We ran r2SCAN on ThMo2Si2C [P4/mmm, No. 123] and found that its theoretical density is 8.51 g cm⁻³, its formation energy ΔE_cp relative to the most competing phases is -49 meV atom⁻¹, its E_coh is 6.24 eV/atom and its Fermi-level density of states is 0.41 per eV per atom.
We ran r²SCAN+rVV10 on SbCl3 (antimony trichloride) [P6_3/m, No. 176] and found that its theoretical density is 3.60 g cm⁻³, its formation energy ΔE_cp relative to the most competing phases is 129 meV atom⁻¹ and its E_coh is 2.65 eV/atom. Experiment gives SbCl3 (Pnma) a density of 3.14 g/cm³ (from unit cell) and a cohesive energy of 2.61 eV per atom (heats of formation).
When Ca2H2Br [P-3m1, No. 164] is calculated with LDA, the theoretical density is 3.16 g cm⁻³ and the Fermi-level density of states is 0.44 per eV per atom.
We ran r2SCAN on SrPdSn3 [I4mm] and found that its theoretical density is 6.94 g cm⁻³, its formation energy ΔE_cp relative to the most competing phases is -18 meV atom⁻¹, its E_coh is 3.73 eV/atom and its Fermi-level density of states is 0.36 per eV per atom.
When CsCd2Sb2 [I4/mmm, No. 139] is calculated with r²SCAN+rVV10, the theoretical density is 5.91 g cm⁻³, the formation energy ΔE_cp relative to the most competing phases is 36 meV atom⁻¹, the E_coh is 2.15 eV/atom and the Fermi-level density of states is 0.32 per eV per atom.
When La2Si6O15 [P6_3/m, No. 176] is calculated with r2SCAN, the theoretical density is 3.59 g cm⁻³, the formation energy ΔE_cp relative to the most competing phases is 38 meV atom⁻¹ and the E_coh is 6.62 eV/atom.
We ran PBEsol on SrPb5Sn2 [I4/mmm, No. 139] and found that its theoretical density is 9.60 g cm⁻³ and its Fermi-level density of states is 0.46 per eV per atom.
We ran r²SCAN+rVV10 on In4Sb3Te [P-43m, No. 215] and found that its theoretical density is 5.42 g cm⁻³, its formation energy ΔE_cp relative to the most competing phases is 98 meV atom⁻¹, its E_coh is 2.83 eV/atom and its Fermi-level density of states is 0.30 per eV per atom.
We ran r²SCAN+rVV10 on Cs3SbSe4 [R3c] and found that its theoretical density is 4.37 g cm⁻³ and its E_coh is 3.05 eV/atom.
When Na2Pt3Se [R-3m, No. 166] is calculated with PBEsol, the theoretical density is 11.12 g cm⁻³ and the Fermi-level density of states is 0.445 per eV per atom.
When Th3SiN [Cmcm, No. 63] is calculated with r2SCAN, the theoretical density is 10.49 g cm⁻³, the E_coh is 6.40 eV/atom and the Fermi-level density of states is 0.656 per eV per atom.
We ran r²SCAN+rVV10 on Pb3V2O8 [C2/c] and found that its theoretical density is 7.28 g cm⁻³, its formation energy ΔE_cp relative to the most competing phases is 7 meV atom⁻¹ and its E_coh is 5.33 eV/atom.
When Y2Sc4TlPbC2 [I4/mmm, No. 139] is calculated with r2SCAN, the theoretical density is 6.44 g cm⁻³, the formation energy ΔE_cp relative to the most competing phases is 20 meV atom⁻¹ and the Fermi-level density of states is 0.38 per eV per atom.
We ran r²SCAN+rVV10 on YPd2Bi [Fm-3m] and found that its theoretical density is 10.52 g cm⁻³, its formation energy ΔE_cp relative to the most competing phases is 95 meV atom⁻¹, its E_coh is 4.72 eV/atom and its Fermi-level density of states is 0.27 per eV per atom.
We ran r²SCAN+rVV10 on Ra2ZrSe4 [I4/mmm] and found that its theoretical density is 6.29 g cm⁻³, its formation energy ΔE_cp relative to the most competing phases is -9 meV atom⁻¹ and its E_coh is 4.90 eV/atom.
We ran r2SCAN on Rh4AgIn24Sn4 [P4/m, No. 83] and found that its theoretical density is 7.86 g cm⁻³, its formation energy ΔE_cp relative to the most competing phases is 10 meV atom⁻¹, its E_coh is 3.08 eV/atom and its Fermi-level density of states is 0.30 per eV per atom.
When NaMo6Se2S6 [R-3] is calculated with r2SCAN, the theoretical density is 5.40 g cm⁻³, the formation energy ΔE_cp relative to the most competing phases is 36 meV atom⁻¹, the E_coh is 4.66 eV/atom and the Fermi-level density of states is 0.54 per eV per atom.
When Sb2TeSe2 [P3m1, No. 156] is calculated with rev-vdW-DF2, the theoretical density is 5.93 g cm⁻³ and the formation energy ΔE_cp relative to the most competing phases is 9 meV atom⁻¹.
When Pd3Hg [I4/mmm, No. 139] is calculated with r²SCAN+rVV10, the theoretical density is 13.61 g cm⁻³, the E_coh is 3.71 eV/atom and the Fermi-level density of states is 0.56 per eV per atom.
When AgI (silver iodide) [P3m1, No. 156] is calculated with r2SCAN, the theoretical density is 5.96 g cm⁻³, the formation energy ΔE_cp relative to the most competing phases is 40 meV atom⁻¹ and the E_coh is 2.33 eV/atom. As measured, AgI (phase not stated) has a density of 5.67 g/cm³ (298 K) and a cohesive energy of 109 kcal/mol.
When AgAuF4 (silver tetrafluoroaurate) [P4/mbm, No. 127] is calculated with r²SCAN+rVV10, the theoretical density is 7.34 g cm⁻³, the formation energy ΔE_cp relative to the most competing phases is 13 meV atom⁻¹ and the E_coh is 3.04 eV/atom.
When PbNb3S6 [P6_3/mcm, No. 193] is calculated with r2SCAN, the theoretical density is 5.12 g cm⁻³, the formation energy ΔE_cp relative to the most competing phases is -52 meV atom⁻¹, the E_coh is 5.22 eV/atom and the Fermi-level density of states is 0.30 per eV per atom.
We ran PBEsol on Tc2RhSi2 [I4/mmm, No. 139] and found that its theoretical density is 9.13 g cm⁻³ and its Fermi-level density of states is 0.61 per eV per atom.
When Tl2InTaS4 [I-42m, No. 121] is calculated with r²SCAN+rVV10, the theoretical density is 6.26 g cm⁻³, the formation energy ΔE_cp relative to the most competing phases is 126 meV atom⁻¹ and the E_coh is 4.24 eV/atom.
We ran r²SCAN+rVV10 on LiB2C2 [P-3m1, No. 164] and found that its theoretical density is 2.11 g cm⁻³, its formation energy ΔE_cp relative to the most competing phases is 263 meV atom⁻¹, its E_coh is 5.97 eV/atom and its Fermi-level density of states is 0.23 per eV per atom.
When Sr3O(O2)2 [C2/m, No. 12] is calculated with r2SCAN, the theoretical density is 4.77 g cm⁻³.
When BiN (bismuth nitride) [Fm-3m, No. 225] is calculated with r2SCAN, the theoretical density is 11.00 g cm⁻³ and the Fermi-level density of states is 0.019 per eV per atom.
When TiMoB2 [Amm2, No. 38] is calculated with PBE, the theoretical density is 6.65 g cm⁻³, the formation energy ΔE_cp relative to the most competing phases is -22 meV atom⁻¹, the E_coh is 6.84 eV/atom and the Fermi-level density of states is 0.19 per eV per atom.
When TlZnMoO4(OH) [P2_12_12_1, No. 19] is calculated with r2SCAN, the theoretical density is 5.93 g cm⁻³, the formation energy ΔE_cp relative to the most competing phases is -10 meV atom⁻¹ and the E_coh is 4.54 eV/atom.
When Sr8H8I5Br3 [P4mm, No. 99] is calculated with r²SCAN+rVV10, the theoretical density is 4.55 g cm⁻³, the formation energy ΔE_cp relative to the most competing phases is 8 meV atom⁻¹ and the E_coh is 3.39 eV/atom.
We ran r²SCAN+rVV10 on MgSiF6 [Imma] and found that its theoretical density is 2.31 g cm⁻³, its formation energy ΔE_cp relative to the most competing phases is 122 meV atom⁻¹ and its E_coh is 5.02 eV/atom.
We ran r2SCAN on KLiHg2As2 [P-3m1, No. 164] and found that its theoretical density is 6.63 g cm⁻³, its formation energy ΔE_cp relative to the most competing phases is 41 meV atom⁻¹, its E_coh is 1.89 eV/atom and its Fermi-level density of states is 0.05 per eV per atom.